Calculations on K3ErV2O8 in P-3m1 with r2SCAN (remark: 4f levels left out) yield a bandgap pressure coefficient α_P of 8.4 meV/GPa, a computed dE_g/d ln V of -0.42 eV, a computed change in the smallest direct energy gap per unit volumetric strain of -0.41 eV and a bulk modulus B of 50.2 GPa. With r2SCAN, we obtain for ReBa3O5Cl2 in No. 63 a mean Bader atomic volume of barium of 25.9 Å³, a mean Bader atomic volume of rhenium of 11.3 Å³, a mean Bader atomic volume of oxygen of 15.5 Å³ and a mean Bader atomic volume of chlorine of 33.2 Å³. With r2SCAN+U, we obtain for VAmBaO4 in No. 107 a magnetic moment at the Am site of 5.77 μ_B and a magnetic moment at the V site of 1.31 μ_B. Calculations on VNb5Sb2 in No. 115 with r2SCAN yield a color coordinate L* of 81, a CIE 1976 a* coordinate of 0.00, a colour coordinate b* of 2 and a chroma (C*_ab) of 2. With r2SCAN, we obtain for SnIrY3 in No. 63 an Im ε_inter at ħω = 3 eV of 11 and an Im ε_inter at ħω = 5 eV of 7.5. With r2SCAN+rVV10, we obtain for C19H16O2 in No. 4 a mean Bader atomic volume of carbon of 10.7 Å³, a mean Bader atomic volume of hydrogen of 6.5 Å³ and a mean Bader atomic volume of oxygen of 16.1 Å³. Calculations on ScHf6N8 in Fm-3m with r2SCAN yield an unscreened Drude plasma energy of 5.55 eV, a lowest-energy plasmon of 15.53 eV, a localised surface plasmon Q factor (−ε_1/ε_2) for 633 nm light of 0.16, a solar energy absorption of an opaque layer of 42 %, a visible light transmittance of a 10 nm film of 78 % and an average interband ε₂ between 800 and 2500 nm of 0.39. Calculations on C12H12BN8Tl in No. 2 with r2SCAN+rVV10 yield an energy separation between the two highest valence bands of 0.00 eV.